Simulation summary

orthorhombic HfTi2Ta2NbN6 (Pmm2, no. 25); PBE (remark: doubtful: the cell and its end members may not have kept one structure); alloy formation enthalpy from the Pmm2 parent compounds HfTi2Nb3N6 and HfTi2Ta3N6 -2.787 meV per atom